{"formula": "Al7P2As3Sb2", "sg": "R3m", "case": "(10-10) biaxial strain, ε = -3%", "xc": "HSE06", "calculated smallest direct gap [eV]": 1.015, "energy relative to the unstrained cell [meV/atom]": 20.72, "mean in-plane stress, positive in tension [GPa]": -4.739}
{"formula": "tungsten carbide W2C3", "sg": "P63/mmc", "case": "in the unit cell of W2N3", "xc": "rVV10", "density of states within about 0.2 eV of the Fermi level [states/eV per atom]": 0.118}